DFT-PBEsol predicts that VAgSrTe₃ (010) in P2₁/m (6.3 Å film) has a density of states within about 0.2 eV of the Fermi level of 0.430 states/eV per atom, a spin polarisation near the Fermi level of 40.30 % and a largest spin moment on one atom of 1.776 μB.

DFT-r2SCAN gives In2Sn5 in Immm a density of states within about 0.2 eV of the Fermi level of 0.481 states/eV per atom.